Computed values

Compound; System; Theory; Remark; Molecular adsorption energy (negative if bound) [eV]
a-SiO2 with an OH site density of 4.1 sites/nm²; "MoCl5 adsorbed on a full inhibitor layer of dichlorodimethylsilane (bound by SiMe2Cl2 + H* → SiC2H6Cl* + HCl; 2.8 per nm²), 1.45 nm² cell"; HSE06-D3(BJ)//r²SCAN+rVV10; "not checked against measurements; one patch of a glass that a learned potential made; the slab has a lower form"; -0.65
clean (0001) facet of Ru; "(1-ethyl-1,4-cyclohexadiene)(ethylbenzene)ruthenium adsorbed on a full inhibitor layer of aniline (bound by aniline → C6H6N* + ½ H2; 1.9 per nm²), less one molecule per cell,, 1.57 nm² cell"; r²SCAN+rVV10; not checked against measurements; -3.04
clean (110) facet of Mo; pinacolborane adsorbed, 1.12 nm² cell; r²SCAN+rVV10; -; -2.12
TiN(111) ending in a complete oxygen layer at the would-be nitrogen sites, with every third O atom bonded to H; tetrakis(dimethylamido)molybdenum adsorbed, 0.93 nm² cell; RPBE//r²SCAN+rVV10; "not checked against measurements; a lower, reacted state exists"; 0.36
amorphous Al2O3 with 7.2 OH per nm²; "MoOF4 adsorbed on a full inhibitor layer of (dimethylamino)trimethylsilane (bound by SiMe3(NMe2) + H* → SiC3H9* + C2H7N; 2.7 per nm²), 1.11 nm² cell"; r²SCAN+rVV10; "not checked against measurements; one patch of a glass that a learned potential made; the slab has a lower form"; -0.81
β-Si3N4(0001) with 6.0 × 10¹⁴ cm⁻² OH and 6.0 × 10¹⁴ cm⁻² NH; Mo(CO)6 adsorbed, 1.50 nm² cell; rev-vdW-DF2//r²SCAN+rVV10; "not checked against measurements; the slab has a lower form"; -0.49
bare W(110); "HfCl4 adsorbed on a full inhibitor layer of hexanethiol (bound by HexSH → C6H13S* + ½ H2; 6.1 per nm²), less one molecule per cell,, 1.48 nm² cell"; rev-vdW-DF2//r²SCAN+rVV10; "not checked against measurements; the reference layer relaxed to a lower form"; -0.44
a-HfO2 with an OH site density of 6.7 sites/nm²; "HfCl4 adsorbed on a full inhibitor layer of aniline (bound by aniline + OH* → C6H6N* + H2O; 4.2 per nm²), 1.19 nm² cell"; optB88-vdW//r²SCAN+rVV10; "not checked against measurements; one patch of a glass that a learned potential made"; -0.64